First-principles data

| compound | symmetry | case | theory | remark | result |
|---|---|---|---|---|---|
| amidinate ligand transfer to the Al/Sc-terminated Al3Sc(111) surface (AlH2(Me-amd)* → AlH2* + Me-amd*) | - | Me-amd: N,N'-dimethylacetamidinate | RPBE//rev-vdW-DF2 | DFT didn't follow the whole path; the reactant is unbound in this method, so this means little; the top lies below the separated reactants or products | forward activation barrier from the adsorbed reactant -0.27 eV |
| MoP | P-6m2 | free-standing 0.8 nm thick (0001) film, 5 atomic layers, both faces Mo-terminated, with 5.5 Cl atoms/nm² adsorbed in an ordered layer on the top face, 300 K, current along [11-20] | r²SCAN | not checked against measurements; the adsorbed atoms are so close that they probably repel and overlap | ballistic electrical conductance per unit transverse length 6.58 G₀/nm; area-specific ballistic conductance G_bal/A 0.641 ×10¹⁵ S/m²; (G_bal/A)/(G_bal/A)_bulk 1.07; conductivity relative to bulk at the same constant relaxation time 0.416 |
| an isolated pair of neutral S and Ti atoms | - | lowest electronic state found, spin-unrestricted | scalar-relativistic ωB97M-V | unlike r2SCAN's | difference between the numbers of majority- and minority-spin electrons at 1 Å 2; difference between the numbers of majority- and minority-spin electrons at 1.2 Å 2; difference between the numbers of majority- and minority-spin electrons at 1.3 Å 0.00; difference between the numbers of majority- and minority-spin electrons at 1.4 Å 0.00; difference between the numbers of majority- and minority-spin electrons at 1.5 Å 0.00; difference between the numbers of majority- and minority-spin electrons at 1.6 Å 0.00 |
| an isolated pair of neutral Al and Y atoms | - | lowest electronic state found, head-on collision, by centre-of-mass energy | scalar-relativistic Hartree-Fock | not checked against measurements | distance of closest approach at 1 eV 2.217 angstrom; distance of closest approach at 3 eV 2.010 angstrom; distance of closest approach at 10 eV 1.670 angstrom; distance of closest approach at 30 eV 1.350 angstrom; distance of closest approach at 100 eV 1.026 angstrom; distance of closest approach at 300 eV 0.738 angstrom |
| the gas-phase reaction BH3 + NH3 → BH2(NH2) + H2 | - | - | PBE0-D3(BJ) | not checked against measurements; the barrier from the reactants' complex may be much higher | one-step activation enthalpy at 298 K relative to the separated reactants 6.1 kJ mol⁻¹; ΔS_act at 298 K, 1 bar (one step, reactants at infinite separation) -135 J/(mol K) |
| gas-phase electron-impact dissociative ionization e + WO(OH)2 → WO(OH)⁺ + OH + 2e | - | - | ωB97M-V//ωB97X-D3(BJ) | not checked against measurements | thermochemical threshold at 0 K 13.45 eV |
| OH-terminated a-MoO3 (4.1 OH/nm²) as a model for molybdenum native oxide | - | reaction O-H* + Ru(acac)2(CO)2 → O-Ru(acac)(CO)2* + Hacac (Ru(acac)2(CO)2 = bis(acetylacetonato)dicarbonylruthenium), 1.46 nm² surface unit cell, gas-phase pressure of 10 Pa | transition-state theory on HSE06-D3(BJ)//r2SCAN+rVV10 | r2SCAN+rVV10 missed its lab check on sticking probabilities; an upper limit; from a constrained structure, not a true saddle; one patch of a glass that a learned potential made; with estimated vibrations | Arrhenius activation energy of the reaction from the adsorbed state at 250 °C 0.91 eV; log10 of the forward rate constant from the adsorbed state (s⁻¹) at 250 °C 2.4; base-10 logarithm of the reactive sticking coefficient, 250 °C -6.2 |
| Ga2O3 with an amorphous structure | - | Ga atom (neighbours O at 1.89, 1.92 and 2.01 Å; nearest metal Ga at 2.89 Å; 1.85 Å from the defect) with the most spin in its sphere at an O vacancy (charge +1; the missing O was bonded to 2 Ga; nearest metals Ga at 1.9 Å, Ga at 2.9 Å, Ga at 3.1 Å, Ga at 3.4 Å and Ga at 3.5 Å) | HSE06 on r2SCAN geometries | not checked against measurements; a learned potential made the glass; this method's Ga and In couplings were 30 to 70% too small in two measured radicals; the isotropic part lacks core polarization; this form is never the stable one in HSE06 | isotropic component of the ⁶⁹Ga hyperfine coupling tensor 4869 MHz; smallest-magnitude principal component of the ⁶⁹Ga HFC tensor 4784 MHz; intermediate-magnitude principal value of the ⁶⁹Ga hyperfine tensor 4788 MHz; largest-magnitude principal component of the gallium-69 hyperfine interaction 5034 MHz |
| an O vacancy in amorphous In-Ga oxide (In:Ga = 1:2) | - | 180-atom sample no. 6 | HSE06 (relaxed in HSE06) + transition-state theory with r2SCAN prefactors | a learned potential made the glass; not checked against measurements; corrected for the glass's own relaxation | activation energy of diffusion for the defect in the +2 charge state, 100–400 °C 1.59 eV; common logarithm of the pre-exponential diffusion constant D₀ in cm² s⁻¹, charge state +2, 100 to 400 °C -0.7 |
| the reaction 2 Ni(iPr-dad)2(g) + 1/2 Si2Cl6(g) → Ni2Si(s) + 4 CH3CHCH2(g) + 4 CH3CN(g) + 4 C2H2(g) + 4 HCN(g) + 13/2 H2(g) + 3 HCl(g) | - | iPr-dad: 1,4-diisopropyl-1,4-diazabutadiene | optB88-vdW//rev-vdW-DF2 | this method missed its lab check, putting depositions too far uphill | electronic energy of reaction 24.56 eV; ΔG at 200 °C with each gas at 1 bar 4.04 eV; ΔG at 300 °C with each gas at 1 bar 0.40 eV; ΔG at 400 °C with each gas at 1 bar -3.25 eV |
| clean W(110) surface | - | tetrakis(dimethylamido)hafnium adsorbed on a full inhibitor layer of acetylacetone (enol) (bound by Hacac → C5H7O2* + ½ H2; 2.7 per nm²), less one molecule per cell,, 1.48 nm² surface unit cell, gas-phase pressure of 10 Pa | transition-state theory on optB88-vdW//r2SCAN+rVV10 | not checked against measurements; with estimated vibrations | log10 of the equilibrium fractional coverage by the intact molecule at 250 °C, ignoring reactions -6.6 |
| IrO(MeCp) adsorbed on Ir(211) | - | - | rev-vdW-DF2 | this method missed its lab check | E_f (vs. Ir(s), CH4(g), H2O(g), H2(g)) 4.78 eV |
| hydrogenated amorphous silicon carbide (SiC:H) with 42% H (modelled as Si40C44H60) | - | reaction Si-H + HCl → Si-Cl + H2 of one molecule with one Si-H bond, at one 1.51 Å bond picked as typical, with the attacked Si bonded to 1 H and 3 C, and the leaving H to 1 Si | transition-state theory on r2SCAN+rVV10 | not checked against measurements; the glass is a bond-switching model; may be several orders of magnitude too high; no tunnelling or back reaction | log10(k/s⁻¹) at 25 °C, with the molecule already next to the bond -14.2; log10 per-bond rate (s⁻¹, equilibrated with 1 bar of gas, 25 °C) -23.0 |
| 2×1-reconstructed Ge(001), otherwise H-terminated | - | reaction Si3H8(g) → SiH(SiH3)2* + H* (dissociative adsorption) at the two atoms of one dimer (bare Ge and bare Ge), slab model with a 2.56 nm² lateral cell | transition-state theory on HSE06-D3(BJ)//r2SCAN+rVV10 | r2SCAN+rVV10 missed its lab check on barriers | base-10 logarithm of the per-site rate (s⁻¹, per free site) of barrier crossing from the gas at 1 Torr and 300 °C 2.2; base-10 logarithm of the per-site rate (s⁻¹, per free site) of barrier crossing from the gas at 1 Torr and 400 °C 2.0; base-10 logarithm of the per-site rate (s⁻¹, per free site) of barrier crossing from the gas at 1 Torr and 500 °C 1.8; log10 k (s⁻¹) for barrier crossing from the adsorbed state, 300 °C 7.3; log10 k (s⁻¹) for barrier crossing from the adsorbed state, 400 °C 8.1; log10 k (s⁻¹) for barrier crossing from the adsorbed state, 500 °C 8.7 |
| diamond cubic Si | No. 227 | substitutional copper atom (Cu_{Si}), Q = -2, S = 1/2, point group ~Cs | DD-PBE0 on HSE06 geometries | - | net unpaired spin on all copper atoms combined 0.20 electrons; net unpaired spin on all silicon atoms combined 0.80 electrons |
| amorphous InGaZnO4 quenched at 3 K/ps | - | O atom (bonded to 1 In and 3 Zn at 1.92 to 2.15 Å), sample 8, generated by quenching, no defect introduced | HSE06 on r2SCAN geometries | such values missed their lab check; a learned potential made the glass | NQCC C_Q for ¹⁷O 1.06 MHz |
| bulk AlF3 crystal | R-3c | etch reaction AlF3(s) + Hacnac(g) → AlF2(acnac)(g) + HF(g) (acnac = 4-iminopent-2-en-2-olate) | rev-vdW-DF2//r2SCAN+rVV10 | only r2SCAN+rVV10 has a lab check's verdict | overall reaction energy per removed atom 1.89 eV |
| bare Cu(111) | - | I atom (bonded to 3 Cu of the surface) of reacted HI (split into I (on Cu) and H (on Cu)), coverage 1.14 per nm² | PBEsol ΔSCF on r2SCAN+rVV10 geometries | not checked against measurements; other products may be lower | I 3d5/2 BE shift (after adding the work function of the surface without adsorbates, reference: I attached to H in HI vapor) -3.19 eV |
| CoSi | No. 198 | freestanding 2.41 nm thick membrane with (100) surface orientation, made, 44 atomic layers, both surfaces Co/Si-terminated and cut 0.87 Å above the next Co/Si plane, T = 300 K, transport along the lower-conductivity in-plane <100> direction | r²SCAN | not checked against measurements; magnetic here, unlike the bulk, perhaps spuriously; functionals differ widely on its moments | ballistic electrical conductance per unit transverse length 3.81 G₀/nm; area-specific ballistic conductance G_bal/A 0.123 ×10¹⁵ S/m²; (G_bal/A)/(G_bal/A)_bulk 1.86; conductivity relative to bulk at the same constant relaxation time 1.85; ratio of majority-spin to total ballistic conductance 45 % |
| amorphous SiO2 with 4.1 OH/nm² | - | reaction O-H* + InMe3 → O-InMe2* + CH4 (InMe3 = trimethylindium), 1.45 nm² of surface per supercell | ωB97M-V//r2SCAN+rVV10 with a CCSD(T) cluster correction | not checked against measurements; one patch of a glass that a learned potential made; the slab has a lower form | ΔE_rxn (separated reactants → adsorbed products) -2.02 eV; ΔE_rxn (separated reactants → separated products) -1.87 eV; energy of desorption of the volatile product 0.15 eV |
| polar orthorhombic (Pca21) Hf0.5Zr0.5O2 with Pb on 6.25% of the cation sites and compensating vacancies on 3.12% of the O sites | - | stress-free, one quasi-random Hf15Zr15Pb2O62 cell, uniform polarization reversal with the polar and spacer layers swapping roles | HSE06 on r2SCAN+rVV10 geometries | not checked against measurements | switching barrier E_b 63.4 meV per formula unit |
| B4 ZnO | - | missing zinc atom (v_{Zn}), global-minimum configuration found for each charge state | HSE06 | not checked against measurements | lowest principal value of the force dipole tensor at defect charge q = -1, Fermi level at the top of the valence band (positive when it dilates the crystal) 2.1 eV; elastic dipole P_mid (intermediate eigenvalue, positive for outward expansion of the crystal), charge -1, E_F = VBM 2.8 eV; largest eigenvalue of the defect force-dipole tensor at charge -1, with the Fermi level at the valence band edge (positive when the defect expands the lattice) 2.9 eV |
| SiO2 on Si(001) | - | Si dangling bond (backed by three Si, a centre of the Pb family) near the interface, 0.9 Å into the Si from interface 1, total charge +1, reaction: Si-H + H on an anion → bare Si + H2 | HISS + transition-state theory with a kT/h prefactor | one path at one site in one model; the H2 is bound to the site; may include a change elsewhere in the stack; the reactants have a lower arrangement; the same calculation in HSE06 missed its lab check | log10 of the ZPE-corrected forward rate constant in s⁻¹ at 125 °C 0.6; log10 of the ZPE-corrected forward rate constant in s⁻¹ at 400 °C 5.9 |
| gaseous [MnCl2]2 | - | - | PBE0-D3(BJ) | a ground state's spin is unsure | closest Mn-Cl separation between the central atom and its ligands 2.183 angstrom; longest manganese-chlorine distance from centre to ligand 2.371 angstrom; intrinsic atomic orbital charge on the central Mn 1.25 e; Bader charge of the central Mn atom 1.35 e; spacing between the two central atoms 3.203 angstrom |
| anatase TiO2 | No. 141 | substitutional copper impurity at the titanium site (Cu_{Ti}), charge -2, spin 1/2, about C2v symmetry, nucleus: O with 2 Ti at 1.85 to 1.92 Å and 1 Cu at 1.98 Å, 1.98 Å from the atom with the most spin, mean of 2 alike | DD-PBE0 on HSE06 geometries | - | Fermi contact hyperfine coupling a_iso of ¹⁷O -39.1 MHz; anisotropic ¹⁷O hyperfine coupling constant b (A∥ = a + 2b) -7.59 MHz; electric quadrupole interaction constant eQV_zz/h of O-17 -1.90 MHz; ∫(ρ↑ − ρ↓) dV over the atom's Voronoi cell 0.043 electrons |
| isolated system of one neutral silver atom and one neutral tantalum atom | - | lowest electronic state identified | scalar-relativistic r2SCAN | - | energy of the second-lowest electron configuration found relative to the lowest at r = 1 Å 0.67 eV; energy of the second-lowest electron configuration found relative to the lowest at r = 1.1 Å 0.32 eV; energy of the second-lowest electron configuration found relative to the lowest at r = 1.2 Å 0.04 eV; energy of the second-lowest electron configuration found relative to the lowest at r = 1.3 Å 0.35 eV; energy of the second-lowest electron configuration found relative to the lowest at r = 1.4 Å 0.57 eV; energy of the second-lowest electron configuration found relative to the lowest at r = 1.5 Å 0.54 eV |
| amorphous-phase Si2N2O | - | reaction Si-N + H2O → Si-OH + H-N of one molecule with one Si-N bond, single representative site, d(Si–N) = 1.75 Å, attacked Si coordination: 1 O + 3 N, leaving N coordination: 3 Si, ∠Si–N–Si = 87° and 134° to the breaking bond | transition-state theory on r2SCAN+rVV10 | not checked against measurements; a learned potential made the glass; other bonds change too; includes the molecule's move from another atom, where it may react more easily; the attacked bond doesn't fully break; no tunnelling or back reaction | log10 of the attempt frequency in s⁻¹ at 25 °C, including the zero-point energy factor 14.3; log10(k/s⁻¹) at 400 °C, with the molecule already next to the bond -3.6; log10 of the attempt frequency in s⁻¹ at 400 °C, including the zero-point energy factor 13.9; log10(k/s⁻¹) at 900 °C, with the molecule already next to the bond 3.8; log10 of the attempt frequency in s⁻¹ at 900 °C, including the zero-point energy factor 13.9 |
| anatase-phase TiO2 with 2 Ti replaced by V and 2 O replaced by N in a cell of 8 formula units | - | lowest-energy config. found, stress = 0, SG P21, ideal anatase axes, a ≤ b, single domain, const. strain, T = 0 K | LDA | the same calculation in r2SCAN+rVV10 missed its lab check; the cell is polar, so this may be a frozen ferroelectric's response | lowest eigenvalue of ε(0) 26.8; middle principal value of the diagonalised static permittivity tensor 42.0; static dielectric constant κ along the highest-permittivity principal axis 48.2 |
| SiMe3F adsorbed on hydroxylated monoclinic ZrO2(-111), with 4.5 bridging OH per nm² | - | coverage 0.75 per nm², intact | RPBE-D3//r2SCAN+rVV10 | not checked against measurements; at best metastable, as a reacted form is lower in r2SCAN+rVV10 | adsorption energy, negative when adsorption is favourable -0.68 eV |
| Bi2Pd2Sr | No. 11 | r2SCAN-relaxed structure, b < a < c | PBEsol + Boltzmann transport with a constant mean free path | the same calculation in r2SCAN missed its lab check; without dispersion, so weakly bound layers or chains may lie too far apart; a component's sign depends on the scattering that is assumed; so anisotropic that a polycrystal's value can lie far from the mean | orientationally averaged weak-field ordinary Hall coefficient at 295 K 1.94 ×10⁻¹⁰ m³/C |
| gas-phase ion-pair formation e⁻ + GeHEt2 → GeEt2⁺ + H⁻ + e⁻ | - | - | r2SCAN-D4//ωB97X-D3(BJ) | not checked against measurements | thermochemical threshold at 0 K 9.19 eV |
| Nb | No. 229 | (100) cleavage, cut across the 1.65 Å interlayer gap | r²SCAN | - | traction at a rigid opening displacement of 0.15 Å 12.0 GPa; traction at a rigid opening displacement of 0.3 Å 20.5 GPa; traction at a rigid opening displacement of 0.45 Å 25.6 GPa; traction at a rigid opening displacement of 0.6 Å 28.4 GPa; traction at a rigid opening displacement of 0.8 Å 29.4 GPa; traction at a rigid opening displacement of 1.05 Å 26.9 GPa |